Compound, Symmetry, System, Method, Remark, Result
antipolar orthorhombic Pbca Hf0.25Zr0.75O2 with a silicon cation fraction of 3.12%, -, "stress-free, one quasi-random Zr24Hf7SiO64 cell", GGA-PBEsol, not checked against measurements, "shortest cell edge in the pseudocubic setting 5.004 Å; median of the three pseudocubic lattice parameters 5.064 Å; max(apc, bpc, cpc) 5.224 Å"
transition state of the gas-phase ligand exchange Sb(N(CH3)2)3 + SiH2Cl2 → Sb(N(CH3)2)2Cl + SiH2ClN(CH3)2, -, singlet path, ωB97X-D3(BJ), -, r(Si–N) for the bond being formed 1.92 Å; MBO(Si···N) for the bond being formed 0.75
F-43m SiGe host with vanadium incorporated at 3.12% of the germanium lattice positions (7.3×10²⁰ cm⁻³), -, "ordered alloy, periodic array of neutral dopants, at the undoped r2SCAN lattice, no spin-orbit coupling", LAK on r2SCAN geometries, not checked against measurements, Fermi energy below the valence band edge for jellium doping of the pure host to the same hole density 0.289 eV
tetragonal ordered In0.5Al0.5P, P-4m2, palladium at the indium position, r2SCAN with HSE06 band edges, such peaks were too low in GaN, luminescence band maximum for radiative capture of an electron by the defect with charge 0 1.09 eV
amorphous oxide of In and Zn in the atomic ratio 5:1, -, "O atom (neighbours In at 2.10 Å (which has 5 O), In at 2.14 Å (5 O), In at 2.19 Å (5 O); 3.18 Å from the defect) at an O vacancy (charge +2; the missing O was bonded to 3 In; nearest metals In at 2.3 Å, In at 2.5 Å, In at 3.2 Å, In at 3.6 Å and In at 3.7 Å), 1 eV broadening, energy scale calibrated to ZnO's measured peak", LAK with a full core hole on r2SCAN geometries, such values missed their lab check; a learned potential made the glass; includes a lasting rearrangement of the glass, 5th peak energy in O K-XANES (of 7 peaks) 538.7 eV; 6th peak energy in O K-XANES (of 7 peaks) 543.4 eV; 7th peak energy in O K-XANES (of 7 peaks) 545.4 eV
aqueous reaction of H2O2 with GeH2(GeH3)-GeH3 (a model cluster for germanium) that oxidizes the Ge–Ge bond, -, "6 further explicit waters, etchant at 1 mol/L, one-step oxidation", r2SCAN-D4/SMD//B3LYP-D4, this method missed its lab check, "free energy of the pre-reaction complex with respect to the isolated reactants at 25 °C 25.8 kJ/mol; ΔG‡ (separated-reactant reference), 2 Ge-O bonds form while Ge-Ge and O-O break, 25 °C 135.5 kJ/mol; ΔG of the product complex vs. separated reactants (25 °C) -318.7 kJ/mol"
F occupying the oxygen site in amorphous 2:3:1 In-Ga-Zn oxide, -, "Fermi level at the conduction band minimum, against ½F2 and ½O2", r²SCAN, a learned potential made the glass; not checked against measurements, "standard deviation of the formation energy over sites, charge state +1 0.40 eV"
tetragonal (P42/nmc) Hf0.75Zr0.25O2 with La on 12.5% of the cation sites and compensating vacancies on 3.12% of the O sites, -, "stress-free, one quasi-random Hf21Zr7La4O62 cell", HSE06 on r2SCAN+rVV10 geometries, "not checked against measurements; the tetragonal cell is distorted, and is tetragonal only on average; nearer to cubic than to tetragonal", "HOMO energy relative to the polar Pca2_1 phase, anion-aligned -0.05 eV; CBM relative to the polar Pca21 phase's CBM, anion-aligned 0.04 eV"
polar orthorhombic (Pca21) HfO2 with La on 3.12% of the cation sites and H on 1.56% of the anion sites, -, "stress-free, one quasi-random Hf31LaO63H cell, uniform polarization reversal with the polar and spacer layers swapping roles", GGA-PBEsol, the same calculation in r2SCAN+rVV10 missed its lab check; another path to the same state is lower; real films switch at far lower fields, "forward-switching intrinsic Ec, from the steepest gradient of the energy–polarization path 16.3 MV/cm; backward-switching intrinsic Ec, from the steepest gradient of the energy–polarization path 14.5 MV/cm"
"ZrSSe-GaSe heterobilayer in AbbA CbA stacking with ZrSSe uppermost, its S atoms at the interface, Zr in the middle and Se outermost", -, "sites lettered from the bottom, anions in capitals, strained to a common lattice", rev-vdW-DF2, not checked against measurements, dipole potential step (upper vacuum relative to lower vacuum) -95.2 mV; wavenumber of the rigid-layer shear mode 16.1 1/cm; rigid-layer LBM frequency 30.4 1/cm
PtH(CH3)(cod)(g) + BH3(g) → PtH2(cod)(g) + BH2CH3(g), -, "cod: 1,5-cyclooctadiene", ωB97X-D3(BJ), -, "entropy of the singlet transition state relative to the separated reactants at 298 K and 1 bar -159.9 J/(mol K); ΔZPE‡ (singlet, relative to separated reactants) 11.9 kJ/mol"
reaction Al(CH3)2Cl* → Al(CH3)2* + Cl* on Al-terminated D023-ZrAl3(110), -, -, harmonic transition-state theory on rev-vdW-DF2, this method missed its lab check on barriers, "log₁₀ of the forward rate constant kf (s⁻¹) at 200 °C 11.6; log₁₀ of the forward rate constant kf (s⁻¹) at 300 °C 11.8; log₁₀ of the forward rate constant kf (s⁻¹) at 400 °C 11.9; log10 of the reverse rate coefficient in s⁻¹ per surface site at 300 °C, for unit coverages of the reacting species 11.5; log10 of the reaction probability per incident gas molecule at 300 °C 0.0"
HCOOH on fluorinated bixbyite Y2O3(111) (3.1 bridging F/nm²), -, "coverage 0.52 per nm², intact", HSE06-D3//r2SCAN+rVV10, "not checked against measurements; at best metastable, as a reacted form is lower in r2SCAN+rVV10", "energy of adsorption, negative when adsorption is favorable -1.42 eV"
single Ag atom adsorbed on Mo(110) precovered with a (2×1) half monolayer of O in threefold hollows, -, unreacted with the surface, RPBE, the same calculation in r2SCAN+rVV10 missed its lab check, single-atom adsorption strength relative to the gas-phase atom (higher = more strongly bound) 1.50 eV
hexagonal GaN, P6_3mc, "Be substituting for Ga at a mixed (a+c) threading dislocation, Burgers vector 1/3⟨11-23⟩, line along [0001], glide plane (1-100), lowest core structure found, one defect per 10.4 Å of line", r²SCAN, -, "Be nearest-neighbour distance at the dislocation core (q = -1) 1.59 Å; Löwdin atomic charge of Be at the dislocation core (defect charge state -1) 1.58 e; distance of the lowest-energy site from the dislocation core centre, charge state -1 4.8 Å; excess Voronoi volume of its most stable site in the clean dislocation core, for charge state -1 8.5 %"
ordered Hf0.5Zr0.5O2, Pc, "defect pair of carbon at the oxygen position and yttrium at the hafnium position, polar orthorhombic phase, Hf and Zr in alternate (001) planes, charge -1, at a 4-fold site of O, C1 symmetry, local vibrational mode: the only one, an asymmetric Zr-C-Hf stretch", r²SCAN, -, fraction of the mode's kinetic energy localized on the defect's C atom 0.82
CH3OH(a) → CH3(a) + OH(a) on chlorine-precovered ruthenium (0001) at 5.9 Cl nm⁻², -, 1.02 nm² cell, r2SCAN+rVV10//rev-vdW-DF2, not checked against measurements, ΔEr (each adsorbed species calculated separately) 0.02 eV
a-In–Ga–Zn–O with cation ratio In:Ga:Zn = 1:3:6, -, "Zn atom (neighbours O at 1.94, 1.97 and 2.05 Å; H at 1.62 Å; nearest metal Ga at 3.10 Å; 1.62 Å from the defect) at an O vacancy with one H 3.6 Å away (charge -1; as H on metal; the missing O was bonded to 4 Zn; the metals nearest to the vacant site are Zn at 1.6 Å, In at 1.6 Å, Zn at 1.9 Å, Zn at 3.3 Å and Zn at 3.5 Å)", HSE06 ΔSCF on r2SCAN geometries, "not checked against measurements; a learned potential made the glass; metals trap two of the electrons, and in HSE06 such forms are almost never as stable as charge +1; without the cell's charged background, about 0.2 eV higher per unit of positive charge", zinc 2p core-level binding energy minus its mean value in the film without defects -0.17 eV
oxidative attack of H2O2 on the Ge–Si bond of the GeH(OH)2–SiH3 cluster model of SiGe in water, -, "3 further explicit waters, etchant at 1 mol/L, multistep oxidation", PBE0-D3(BJ)/SMD//B3LYP-D4, this method missed its lab check; the change with temperature is unreliable; ωB97M-V's barriers for Ge and SiGe are far above those from measured etch rates, log10 of the per-bond transition state theory rate in s⁻¹ at 80 °C in 1 M etchant -0.1
orthorhombic HfO2, Pca2_1, "defect pair of magnesium at the hafnium position and a missing oxygen atom, charge +1, spin 1/2, on the O site with 3 Hf at a mean 2.10 Å, about C1 symmetry, nucleus: Hf with 7 O at 2.09 to 2.21 Å, 2.14 Å from the atom with the most spin", HSE, this charge is never the stable one; the electron may be partly the host's own, local spin population from Voronoi analysis -0.011 electrons; integrated s spin density inside the atomic PAW sphere -0.001 electrons; Np↑ − Np↓ in the atom's PAW sphere -0.001 electrons; d-orbital spin population in the atom's PAW sphere -0.011 electrons
low-density amorphous InGaZnO4 (5.24 g/cm³), -, "O atom (neighbours Zn at 1.98 Å (which has 4 O), In at 2.15 Å (4 O), In at 2.20 Å (5 O), In at 2.42 Å (6 O)), defect-free, quenched sample 5, rearranged to a lower form, 1 eV broadening, energy scale calibrated to ZnO's measured peak", LAK with a full core hole on r2SCAN geometries, such values missed their lab check; a learned potential made the glass, "O K-edge XANES onset energy at σ = 0.25 Mb 531.14 eV; center of mass of the O K-edge XAS spectrum between 528 and 548 eV 538.23 eV; E_peak (O K-edge XAS, peak 1 of 3) 532.5 eV; energy of the 2nd of 3 peaks in the O K-edge XANES 536.9 eV; oxygen K-edge NEXAFS peak position (3rd peak out of 3) 544.0 eV"
oxidative attack of H2SO5 on the Ge–Si bond of the Ge(SiH3)2(OH)–SiH3 cluster model of SiGe in water, -, "3 further explicit waters, etchant at 1 mol/L, its parts already together, one-step oxidation", ωB97M-V/SMD//B3LYP-D4, this method missed its lab check; the change with temperature is unreliable; ωB97M-V's barriers for Ge and SiGe are far above those from measured etch rates, activation free energy at 80 °C (largest rise from the reactants or any earlier minimum) 88.0 kJ/mol; log10 of the Eyring rate constant per bond (s⁻¹) at 80 °C and 1 M preassociated etchant -0.2; activation free energy at 130 °C (largest rise from the reactants or any earlier minimum) 97.8 kJ/mol; log10 of the Eyring rate constant per bond (s⁻¹) at 130 °C and 1 M preassociated etchant 0.3
(001) face of bare monoclinic ZrO2, -, "ordered monolayer of C6H6O (R-OH → RO* + H*, R = phenyl, H* on a surface anion)", r2SCAN+rVV10 on rev-vdW-DF2 geometries, this kind of calculation missed its lab check, "surface density that minimises the energy per molecule, of the two values 2.48 and 3.73 2.48 molecules/nm²"
bilayer of ZrSSe (Se-Zr-S from the bottom) on ZrSSe (S-Zr-Se from the bottom) in AbC AcB stacking, -, "sites lettered from the bottom, anions in capitals", DFT-LDA, not checked against measurements, calculated VBM–CBM gap 0.36 eV
reactant complex (RC) for the ligand-exchange reaction TiH3Br + AlH3 → TiH4 + AlH2Br in the gas phase, -, singlet, ωB97X-D3(BJ), -, Ti–Br separation for the bond that undergoes scission in the reaction 2.34 Å; bond order (Mayer) of the Ti–Br bond broken on going from reactants to products 1.10; Al–H separation for the bond that undergoes scission in the reaction 1.68 Å; bond order (Mayer) of the Al–H bond broken on going from reactants to products 0.59; distance between the Ti and H atoms that become bonded in the reaction 1.90 Å; Mayer bond order for the titanium–hydrogen bond established in the course of the reaction 0.38
IrSi, Pnma, "dissolved Nb, rich limits set by the pure elements or spontaneous vacancies, ignoring other compounds", PBEsol on r2SCAN geometries, the same calculation in r2SCAN missed its lab check; this route is in doubt, "activation energy for Ir-vacancy-mediated diffusion at equilibrium under Ir-rich conditions, referenced to the most stable site 5.18 eV; equilibrium Ea for Ir-vacancy-assisted diffusion from the ground-state site, Si-rich 3.15 eV"
gas-phase ion-pair formation e⁻ + SnF(hmds) → SnF⁻ + hmds⁺ (rearranged) + e⁻, -, hmds: bis(trimethylsilyl)amido, ωB97M-V//ωB97X-D3(BJ), not checked against measurements, 0 K thermochemical threshold energy 8.08 eV
Ta substituting for Al at the Σ5 (310)[001] symmetric tilt grain boundary in θ-CuAl2, -, "substituting on the most compressed Al site, one solute atom per 0.91 nm²", r²SCAN, not checked against measurements, segregation energy relative to a substitutional site in bulk CuAl2 (negative = favorable segregation) 0.73 eV
stepped Al(100) surface with a single Zr adatom at a close-packed step, -, -, r2SCAN+rVV10, "the adatom is metastable, as it's lower once it enters or rearranges the surface", dNN(Al) at the step foot 2.67 Å; magnitude of the Hirshfeld-partitioned spin moment at the step foot 0.00 μ_B
amorphous oxide of In and Zn in the atomic ratio 2:1, -, "O atom (bonded to 4 In; 3.56 Å from the defect) at an O vacancy holding two H (charge 0; as two H on metals; the missing O was bonded to 4 In; nearest metals In at 2.1 Å, In at 2.3 Å, In at 2.4 Å, In at 2.8 Å and Zn at 3.7 Å)", r²SCAN, such values missed their lab check; a learned potential made the glass, C_Q (e²qQ/h) of ¹⁷O 2.72 MHz; asymmetry ηQ of the quadrupole coupling tensor 0.35
gaseous TeMePh, -, name: methyl(phenyl)tellurium, G0W0@ωB97X-D3(BJ)//ωB97X-D3(BJ), not checked against measurements, "BE of occupied level 20 (levels counted from the highest, degeneracies grouped) 23.6 eV; BE of occupied level 21 (levels counted from the highest, degeneracies grouped) 26.3 eV"
acid-mediated (H3O⁺) hydrolytic scission of the Si–O bond in aqueous SiF3-OHf(OH)3 (a molecular model of hafnium silicate), -, "3 further explicit waters, etchant at 1 mol/L, associative path", ωB97M-V/SMD//B3LYP-D4, "this method missed its lab check; includes the metal's uptake of water; the metal may hold too few waters; forms with a further bridge, which can be much lower, were left out", "free energy of the pre-reaction complex with respect to the isolated reactants at 25 °C -56.4 kJ/mol; Gibbs free energy of the first transition state (Si-O bond formation and H transfer) relative to the separated reactants at 25 °C -35.8 kJ/mol; relative free energy ΔG of the adduct IM1 at 25 °C (separated reactants taken as zero) -49.3 kJ/mol; Gibbs free energy of TS2 (2 H transfers) relative to the separated reactants at 25 °C -10.8 kJ/mol; relative free energy at 25 °C of the adduct formed as the second intermediate, with the sum of the isolated reactants set to zero -35.9 kJ/mol; ΔG‡ for Si-O bond cleavage via TS3 measured from the separated reactants at 25 °C -20.0 kJ/mol"